Mg3B2Se6 [Pnnm] by MACE-MPA-0 (machine-learned potential) -> Hill shear modulus 21.16 GPa, E_VRH 55.02 GPa, ν (Hill average) 0.300, polycrystalline longitudinal sound velocity 4.361 km/s, aggregate shear-wave velocity V_S 2.331 km/s, θ_D from elastic constants 276.5 K
Sr2TiRuO6 [I4/m], +1.6% biaxial strain in the (001) plane by GGA-PBE -> lattice constant a 5.662 Å, c 7.833 Å, mass density 5.557 g/cm3, average nearest-neighbour interatomic distance 2.124 Å, shortest Ti nearest-neighbour distance 1.942 Å, distance from Ti to its farthest first-shell neighbor 1.998 Å
Ti2Hf2CN3 [#166] by GGA-PBE -> volume per atom 11 A^3/atom
Al4GaSc3O12 [#146] by GGA-PBEsol -> heat of formation -3.1 eV per atom